Cr3Si-type NiV3 | DFT-r2SCAN | density: 7.03 g/cm3 | E_compound − E_competing phases: -41 meV per atom | E_coh: 4.84 eV atom⁻¹ | DOS at the Fermi level: 0.96 per eV per atom
HgSeTa4 [Pmma] | r²SCAN+rVV10 | density: 14.81 g/cm3 | E_compound − E_competing phases: 113 meV per atom | E_coh: 6.30 eV atom⁻¹ | DOS at the Fermi level: 0.69 per eV per atom
Gd4Hf3O12 [R3] | DFT-r2SCAN | density: 8.93 g/cm3 | E_compound − E_competing phases: 58 meV per atom | E_coh: 7.38 eV atom⁻¹
N4Sn3Ta8 [P-3] | DFT-r2SCAN | density: 12.82 g/cm3 | E_coh: 6.73 eV atom⁻¹ | DOS at the Fermi level: 0.391 per eV per atom
GeHfKNaO5 [P21] | r²SCAN+rVV10 | density: 5.21 g/cm3 | E_compound − E_competing phases: 23 meV per atom | E_coh: 5.61 eV atom⁻¹
CaMo3S4 [P-1] | r²SCAN+rVV10 | density: 5.00 g/cm3 | E_compound − E_competing phases: 16 meV per atom | E_coh: 5.24 eV atom⁻¹
Ag3BiCs6Ta2Te12 [Fddd] | r²SCAN+rVV10 | density: 5.62 g/cm3 | E_compound − E_competing phases: 43 meV per atom | E_coh: 3.36 eV atom⁻¹ | DOS at the Fermi level: 0.12 per eV per atom
CeTbSe3 [R3c] | DFT-r2SCAN | density: 5.79 g/cm3
Ba2SnO3 [P21/c] | DFT-r2SCAN | density: 5.79 g/cm3 | E_compound − E_competing phases: 38 meV per atom | E_coh: 5.03 eV atom⁻¹
In3O4W2 [P21/m] | r²SCAN+rVV10 | density: 9.28 g/cm3 | E_compound − E_competing phases: 123 meV per atom | E_coh: 5.32 eV atom⁻¹ | DOS at the Fermi level: 0.20 per eV per atom
Ba35HgO36 [P3m1] | DFT-r2SCAN | density: 6.29 g/cm3 | E_compound − E_competing phases: 33 meV per atom | E_coh: 5.09 eV atom⁻¹
Yb4ZrN4 [P2/m] | DFT-r2SCAN | density: 10.18 g/cm3 | E_compound − E_competing phases: 62 meV per atom | E_coh: 5.21 eV atom⁻¹ | DOS at the Fermi level: 1.64 per eV per atom